First-principles data

- SrCuGe₃ (I4mm): r²SCAN volume 19.9 Å³/atom
- ordered SnSe₀.₅Te₀.₅ (Pmmn): PBEsol volume 28.7 Å³/atom
- GaB₄As₃PSb (P1): r²SCAN volume 15.6 Å³/atom
- HgMg₂SSe₂ (P3m1): MS-B86bl volume 26.7 Å³/atom